Simulation summary

When one CO molecule in amorphous TiSi2O6 network is calculated with rev-vdW-DF2 on r²SCAN+rVV10 geometries (remark: not checked against measurements; a learned potential made the glass), the permeation energy barrier ΔE_perm (top of the easiest pathway through the glass, with the free gas as zero), median value for 5 cells is 1.08 eV.

When one NH3 molecule in amorphous GeO2 network (at one cell's bottleneck, in a ring of 11 Ge and 11 O atoms, centred 1.67 Å from the nearest atom of the undisturbed glass, closest contact H to O 2.16 Å) is calculated with r²SCAN+rVV10 (remark: not checked against measurements; a learned potential made the glass; a lower path may be missing), the energy barrier for permeation from the gas phase to the highest saddle point on the most favourable path through the glass is -0.09 eV, the diffusion activation energy ED (maximum along the most favourable pathway through the glass, measured from the most stable site) is 1.27 eV and the ZPE correction to the permeation barrier is 0.09 eV.

When one Kr atom in amorphous Ta2O5 network (at one cell's bottleneck, in a ring of 6 Ta and 6 O atoms, centred 1.97 Å from the nearest atom of the undisturbed glass, closest contact Kr to O 2.75 Å) is calculated with PBE0-D3(BJ) on r²SCAN+rVV10 geometries (remark: not checked against measurements; a learned potential made the glass; bonds of the glass change), the energy barrier for permeation from the gas phase to the highest saddle point on the most favourable path through the glass is 2.23 eV and the diffusion activation energy ED (maximum along the most favourable pathway through the glass, measured from the most stable site) is 2.09 eV.

When one Xe atom in amorphous GeS2 network (at one cell's bottleneck, in a ring of 12 Ge and 12 S atoms, centred 2.73 Å from the nearest atom of the undisturbed glass, closest contact Xe to S 3.35 Å) is calculated with PBE0-D3(BJ) on r²SCAN+rVV10 geometries (remark: not checked against measurements; a learned potential made the glass; the top is approximate, as no saddle converged), the energy barrier for permeation from the gas phase to the highest saddle point on the most favourable path through the glass is 0.39 eV and the diffusion activation energy ED (maximum along the most favourable pathway through the glass, measured from the most stable site) is 0.84 eV.

When one N2 molecule in amorphous TiO2 network (at one cell's bottleneck, in a ring of 6 Ti and 6 O atoms, centred 1.52 Å from the nearest atom of the undisturbed glass, closest contact N to Ti 2.09 Å) is calculated with r²SCAN+rVV10 (remark: not checked against measurements; a learned potential made the glass; bonds of the glass change; one of the path's saddles is unconfirmed, so the barrier may be too low; a lower path may be missing), the energy barrier for permeation from the gas phase to the highest saddle point on the most favourable path through the glass is 3.95 eV, the diffusion activation energy ED (maximum along the most favourable pathway through the glass, measured from the most stable site) is 2.73 eV and the ZPE correction to the permeation barrier is 0.09 eV.

When one N2 molecule in amorphous Al3O3N network (at one cell's bottleneck, in a ring of 5 Al, 1 N and 4 O atoms, centred 0.92 Å from the nearest atom of the undisturbed glass, closest contact N to O 2.19 Å) is calculated with r²SCAN+rVV10 (remark: not checked against measurements; a learned potential made the glass; bonds of the glass change; for the intact gas, which may also react with the glass; the gas is partly an ion, which semilocal DFT favours; one of the path's saddles is unconfirmed, so the barrier may be too low), the energy barrier for permeation from the gas phase to the highest saddle point on the most favourable path through the glass is 4.16 eV, the diffusion activation energy ED (maximum along the most favourable pathway through the glass, measured from the most stable site) is 2.53 eV and the ZPE correction to the permeation barrier is 0.07 eV.

We ran r²SCAN+rVV10 on one Ar atom in amorphous Y2Si2O7 network (at one cell's bottleneck, in a ring of 2 Y, 3 Si and 5 O atoms, centred 1.6 Å from the nearest atom of the undisturbed glass, closest contact Ar to O 2.55 Å) (remark: not checked against measurements; a learned potential made the glass; bonds of the glass change; a lower path may be missing) and found that its energy barrier for permeation from the gas phase to the highest saddle point on the most favourable path through the glass is 3.06 eV, its diffusion activation energy ED (maximum along the most favourable pathway through the glass, measured from the most stable site) is 2.61 eV and its ZPE correction to the permeation barrier is 0.03 eV.

We ran r²SCAN on r²SCAN+rVV10 geometries on one CO2 molecule in amorphous As2Se3 (at one cell's bottleneck, centred 1.16 Å from the nearest atom of the undisturbed glass, closest contact O to As 2.84 Å) (remark: not checked against measurements; a learned potential made the glass) and found that its energy barrier for permeation from the gas phase to the highest saddle point on the most favourable path through the glass is 1.25 eV and its diffusion activation energy ED (maximum along the most favourable pathway through the glass, measured from the most stable site) is 0.98 eV.

We ran r²SCAN+rVV10 on one He atom in SiOₓ (amorphous, x = 1.5, cell formula Si44O66) (at one cell's bottleneck, in a ring of 7 Si and 5 O atoms, centred 2.28 Å from the nearest atom of the undisturbed glass, closest contact He to O 2.38 Å) (remark: not checked against measurements; the glass is a bond-switching model) and found that its energy barrier for permeation from the gas phase to the highest saddle point on the most favourable path through the glass is 0.17 eV, its diffusion activation energy ED (maximum along the most favourable pathway through the glass, measured from the most stable site) is 0.22 eV and its ZPE correction to the permeation barrier is 0.04 eV.

When one H2 molecule in amorphous SnO2 (at one cell's bottleneck, in a ring of 4 Sn and 4 O atoms, centred 1.6 Å from the nearest atom of the undisturbed glass, closest contact H to O 1.79 Å) is calculated with r²SCAN+rVV10 (remark: not checked against measurements; a learned potential made the glass; for the intact gas, which may also react with the glass), the energy barrier for permeation from the gas phase to the highest saddle point on the most favourable path through the glass is 3.00 eV, the diffusion activation energy ED (maximum along the most favourable pathway through the glass, measured from the most stable site) is 3.15 eV and the ZPE correction to the permeation barrier is 0.21 eV.

When one H2 molecule in amorphous GeSe network (at one cell's bottleneck, in a ring of 9 Ge and 4 Se atoms, centred 1.87 Å from the nearest atom of the undisturbed glass, closest contact H to Se 2.27 Å) is calculated with r²SCAN+rVV10 (remark: not checked against measurements; a learned potential made the glass), the energy barrier for permeation from the gas phase to the highest saddle point on the most favourable path through the glass is 0.73 eV, the diffusion activation energy ED (maximum along the most favourable pathway through the glass, measured from the most stable site) is 0.59 eV and the ZPE correction to the permeation barrier is 0.10 eV.

We ran rev-vdW-DF2 on r²SCAN+rVV10 geometries on one He atom in amorphous Na2Si2O5 network (at one cell's bottleneck, in a ring of 4 Na, 1 Si and 5 O atoms, centred 1.21 Å from the nearest atom of the undisturbed glass, closest contact He to Na 1.92 Å) (remark: not checked against measurements; a learned potential made the glass; bonds of the glass change) and found that its energy barrier for permeation from the gas phase to the highest saddle point on the most favourable path through the glass is 0.67 eV and its diffusion activation energy ED (maximum along the most favourable pathway through the glass, measured from the most stable site) is 0.70 eV.

We ran PBE0-D3(BJ) on r²SCAN+rVV10 geometries on one N2 molecule in amorphous Hf2Si2O5N2 network (at one cell's bottleneck, in a ring of 3 Hf, 1 Si, 3 N and 1 O atoms, centred 2.15 Å from the nearest atom of the undisturbed glass, closest contact N to N 2.34 Å) (remark: not checked against measurements; a learned potential made the glass; for the intact gas, which may also react with the glass; the gas is partly an ion, which semilocal DFT favours) and found that its energy barrier for permeation from the gas phase to the highest saddle point on the most favourable path through the glass is 2.99 eV and its diffusion activation energy ED (maximum along the most favourable pathway through the glass, measured from the most stable site) is 2.85 eV.

When one N2 molecule in amorphous Sc2O3 network (at one cell's bottleneck, in a ring of 5 Sc and 5 O atoms, centred 1.62 Å from the nearest atom of the undisturbed glass, closest contact N to O 2.15 Å) is calculated with rev-vdW-DF2 on r²SCAN+rVV10 geometries (remark: not checked against measurements; a learned potential made the glass; bonds of the glass change; for the intact gas, which may also react with the glass; the gas is partly an ion, which semilocal DFT favours; a lower path may be missing), the energy barrier for permeation from the gas phase to the highest saddle point on the most favourable path through the glass is 4.13 eV and the diffusion activation energy ED (maximum along the most favourable pathway through the glass, measured from the most stable site) is 2.98 eV.

When one Kr atom in amorphous Nb2O5 network is calculated with r²SCAN+rVV10 (remark: not checked against measurements; a learned potential made the glass; in some cells one of the path's saddles is unconfirmed, so the barrier may be too low, or the gas only turns or shifts at the saddle), the permeation energy barrier ΔE_perm (top of the easiest pathway through the glass, with the free gas as zero), median value for 5 cells is 2.76 eV, the ZPVE-corrected permeation energy barrier (top of the easiest percolation path through the glass, free gas taken as zero, median over 5 cells) is 2.78 eV, the diffusion energy barrier ΔE_diff (top of the easiest pathway through the glass, with the lowest-energy site as zero), median value for 5 cells is 2.45 eV and the activation energy for diffusion with ZPE correction (peak of the most favourable route through the glass, measured from the lowest-energy site, median across 5 cells) is 2.45 eV.

When one Ne atom in amorphous La2Si2O7 network is calculated with r²SCAN on r²SCAN+rVV10 geometries (remark: not checked against measurements; a learned potential made the glass; in some cells the energy may include a settling of the glass, or the top is approximate, as no saddle converged, or the gas only turns or shifts at the saddle), the permeation energy barrier ΔE_perm (top of the easiest pathway through the glass, with the free gas as zero), median value for 5 cells is 1.51 eV.

We ran rev-vdW-DF2 on r²SCAN+rVV10 geometries on one Ar atom in amorphous MgSiO3 network (at one cell's bottleneck, in a ring of 3 Mg, 3 Si and 6 O atoms, centred 1.05 Å from the nearest atom of the undisturbed glass, closest contact Ar to Mg 2.29 Å) (remark: not checked against measurements; a learned potential made the glass; bonds of the glass change; a lower path may be missing) and found that its energy barrier for permeation from the gas phase to the highest saddle point on the most favourable path through the glass is 4.23 eV and its diffusion activation energy ED (maximum along the most favourable pathway through the glass, measured from the most stable site) is 3.92 eV.

We ran rev-vdW-DF2 on r²SCAN+rVV10 geometries on one He atom in SiOₓ (amorphous, x = 1.75, cell formula Si40O70) (at one cell's bottleneck, in a ring of 8 Si and 8 O atoms, centred 2.39 Å from the nearest atom of the undisturbed glass, closest contact He to O 2.48 Å) (remark: not checked against measurements; the glass is a bond-switching model) and found that its energy barrier for permeation from the gas phase to the highest saddle point on the most favourable path through the glass is 0.09 eV and its diffusion activation energy ED (maximum along the most favourable pathway through the glass, measured from the most stable site) is 0.15 eV.

We ran PBE0-D3(BJ) on r²SCAN+rVV10 geometries on one Xe atom in amorphous SiBCN with 8 at.% H (Si28B24N54C8H10 model) (remark: not checked against measurements; the glass is a bond-switching model; in some cells what the saddle joins is unconfirmed, or a structure isn't fully relaxed, or the barrier is only a lower bound for its path, or one of the path's saddles is unconfirmed, so the barrier may be too low) and found that its permeation energy barrier ΔE_perm (top of the easiest pathway through the glass, with the free gas as zero), median value for 5 cells is 2.97 eV.

When one H2 molecule in amorphous Zr2Al2O7 network (at one cell's bottleneck, in a ring of 3 Al, 1 Zr and 4 O atoms, centred 1.64 Å from the nearest atom of the undisturbed glass, closest contact H to O 1.76 Å) is calculated with PBE0-D3(BJ) on r²SCAN+rVV10 geometries (remark: not checked against measurements; a learned potential made the glass; for the intact gas, which may also react with the glass; a lower path may be missing), the energy barrier for permeation from the gas phase to the highest saddle point on the most favourable path through the glass is 2.02 eV and the diffusion activation energy ED (maximum along the most favourable pathway through the glass, measured from the most stable site) is 1.98 eV.

We ran rev-vdW-DF2 on r²SCAN+rVV10 geometries on one N2 molecule in amorphous InGaZnO4 network (at one cell's bottleneck, in a ring of 4 In, 2 Zn and 6 O atoms, centred 1.84 Å from the nearest atom of the undisturbed glass, closest contact N to Zn 2.06 Å) (remark: not checked against measurements; a learned potential made the glass; bonds of the glass change; a lower path may be missing) and found that its energy barrier for permeation from the gas phase to the highest saddle point on the most favourable path through the glass is 3.98 eV and its diffusion activation energy ED (maximum along the most favourable pathway through the glass, measured from the most stable site) is 2.69 eV.